mBEEF predicts that the YbNiC2 (010) surface in Amm2 (4.5 Å film) (remark: 4f levels left out) has a valence band maximum below the vacuum level of 4.25 eV. GGA-PBEsol gives the point defect V_Pt⁰ (next to 4 Al and 8 Pt) in MgPt6Al in P4/mmm (32-atom cell) a density of states N(E) averaged over approximately EF ± 0.4 eV of 0.685 states/eV per atom. DFT-LDA gives a (001) film of KHgSe (about 7 Å thick (on the ordered crystal's own axes), with Rb for the outermost K) a CBM depth below vacuum of 2.20 eV. HSE predicts that the MgZrPtPd (110) surface in F-43m (9.2 Å film) has a calculated electronic band gap of 0.00 eV. HSE gives CuSbS2 in P-1 a calculated largest Eg near the Fermi energy of 1.866 eV and a calculated HOMO-LUMO gap of 1.866 eV. In experiments on CuSbS2 (Pnma), the band gap is 1.5 eV (approximate). GGA-PBEsol gives the (100) surface of RhPd2Cu5 in I4/mmm (9.5 Å film) a γ_surf of 1.92 J/m^2. MS-B86bl gives a neutral Ta-on-Sn antisite (site 2 of 2) in Ta2Sn3Se10 in P-3m1 (45-atom cell) a density of states N(E) averaged over approximately EF ± 0.4 eV of 0.302 states/eV per atom. r²SCAN gives Zr4Ag3 in I4/mmm an average volume per atom of 20.6 Å^3/atom. DFT-LDA gives Mg5HfAu6 in P-1 a density of states N(E) averaged over approximately EF ± 0.4 eV of 0.366 states/eV per atom. r2SCAN+D3(BJ)-ATM gives the point defect Se_Sb in ordered ZnSnP1.5Sb0.5 in C2 (1 in 4) (remark: doubtful: it includes the strain energy of another functional's geometry) a substitutional energy of -0.20 eV. DFT-LDA predicts that ilmenite-type CaSnO3 has a calculated minimum direct band gap of 3.452 eV. GGA-PBEsol gives Ti2N2S in Cmc21 an average ε∞ of 8.050 and a directionally averaged long-wavelength refractive index of 2.837. GGA-PBEsol predicts that the point defect Ta_Zr (site 2 of 2) in Ni3Ti-type ZrPt3 (1 in 8) has a density of states N(E) averaged over approximately EF ± 0.4 eV of 0.267 states/eV per atom. GGA-PBEsol gives Se substituting for Te (3-fold site) in AgTe3I in Pmna (1 in 24) a substitutional energy of -0.04 eV. WC predicts that the (110) surface of HgZnSSe in P2221 (12.2 Å film) has a CBM depth below vacuum of 4.60 eV. GGA-PBEsol gives the stannite Cu2CdSiTe4 (100) surface in I-42m (12.2 Å film) a valence band maximum below the vacuum level of 5.20 eV.